Computed values

According to MACE-MPA-0 (machine-learned potential), Ga2PAs (space group R3m) (on the lattice of In2PAs) has a lowest q = 0 optical phonon frequency ν$_{opt}$ (minus sign if imaginary) of 77.24 cm⁻¹.
At the DFT-LDA level, CdI2-type cobaltous bromide shows a lowest q = 0 optical phonon frequency ν$_{opt}$ (minus sign if imaginary) of 100.6 cm⁻¹.
According to r2SCAN meta-GGA, In$_{2}$GaAsSb$_{2}$ (space group Imm2, #44) (+1.2% biaxial strain in the (010) plane) has a lowest q = 0 optical phonon frequency ν$_{opt}$ (minus sign if imaginary) of 44.22 cm⁻¹.
At the MACE-MPA-0 (machine-learned potential) level, WReO$_{6}$ (space group Pmma, #51) shows a lowest q = 0 optical phonon frequency ν$_{opt}$ (minus sign if imaginary) of 30.52 cm⁻¹.
At the PET-MAD-S 1.6 (machine-learned potential) level, 2H-SiGe (-2.25% uniaxial strain along [1-100], other dimensions held) shows a lowest q = 0 optical phonon frequency ν$_{opt}$ (minus sign if imaginary) of 81.68 cm⁻¹.
At the MACE-MPA-0 (machine-learned potential) level, Fe1 Ga2 La1 Pt1 (space group I-4m2, no. 119) shows a lowest q = 0 optical phonon frequency ν$_{opt}$ (minus sign if imaginary) of 63.64 cm⁻¹.
At the SevenNet-l3i5 (machine-learned potential) level, VCo$_{3}$N (space group Pm-3m, #221) shows a lowest q = 0 optical phonon frequency ν$_{opt}$ (minus sign if imaginary) of 105.2 cm⁻¹.
At the PET-MAD-S 1.6 (machine-learned potential) level, zinc-blende GaP (space group F-43m) (+1.5% shear strain between [110] and [001]) shows a lowest q = 0 optical phonon frequency ν$_{opt}$ (minus sign if imaginary) of 347.1 cm⁻¹.